First-principles data

- CO2 [Fm-3m]: HSE06 (remark: doubtful: it includes the strain energy of another functional's geometry) total energy with respect to the R-3c structure 4282 meV atom⁻¹